r²SCAN run on rutile GeO2 (P42/mnm) with W on 4.17% of the Ge sites (1.5×10²¹ cm⁻³), periodic array of neutral dopants, at the undoped r2SCAN lattice, site symmetry mmm, no spin-orbit coupling (remark: not checked against measurements; another form is close in energy, and other methods may prefer it; the band is ill-defined, so it's taken as rigid; dopant states pin the Fermi level, so the carrier count is an estimate) finished: electron Fermi energy referenced to the conduction band edge = 0.201 eV
LAK on r2SCAN geometries run on α-Ga2O3 (R-3c) with Si on 1.56% of the Ga sites (6.5×10²⁰ cm⁻³), periodic array of neutral dopants, at the undoped r2SCAN lattice, no spin-orbit coupling (remark: not checked against measurements) finished: electron Fermi energy referenced to the conduction band edge = 0.862 eV
TASK on r2SCAN geometries run on anatase-phase TiO₂ (space group I41/amd) with 0.781% of the O atoms replaced by Cl (4.6×10²⁰ cm⁻³), periodic neutral doping, host r2SCAN lattice, single mirror plane at the site, without spin-orbit coupling (remark: not checked against measurements; another form is close in energy, and other methods may prefer it) finished: electron Fermi energy referenced to the conduction band edge = 0.193 eV
LAK on r2SCAN geometries run on Si-substituted GaP (F-43m, 1.56% Si occupancy on the Ga site, 3.9×10²⁰ cm⁻³), non-SOC calculation, ordered array of neutral impurities, host at its undoped r2SCAN lattice constants (remark: not checked against measurements; the sampled k-points may miss some valleys) finished: electron Fermi energy referenced to the conduction band edge = 0.126 eV
TASK on r2SCAN geometries run on MgZnO₂ in space group Pmc2₁ doped to 1.3×10²¹ cm⁻³ with Ga on the Mg sublattice (6.25% of sites), ordered alloy phase, periodic dopants in the neutral charge state, undoped r2SCAN lattice vectors, spin-orbit effects omitted (remark: not checked against measurements) finished: electron Fermi energy referenced to the conduction band edge = 0.997 eV